Simulation summary

When an ordered alloy with Al substituting for 1 of 16 Si atoms in Si (#227) (neutral Si15Al cell of symmetry F-43m, in shear on (111) along [11-2], other stresses relaxed) is calculated with r²SCAN (remark: on a k-mesh that may miss the band edges), the theoretical band gap (from the highest filled to the lowest empty level, so zero if the guest adds carriers, at 38.5% shear strain) is 0.00 eV and the theoretical band gap (from the highest filled to the lowest empty level, so zero if the guest adds carriers, at 42% shear strain) is 0.00 eV.
We ran HSE06 on r²SCAN geometries on an ordered alloy with Cd on 1 of 8 Al sites in AlN (P63mc) (wurtzite structure, neutral Al7CdN8 cell of symmetry P3m1, in shear on (10-10) along [-12-10], other stresses relaxed) (remark: on a coarse k-mesh that may miss the band edges) and found that its band gap (from the highest filled to the lowest empty level, so zero if the guest adds carriers, at r2SCAN's highest stress) is 0.00 eV.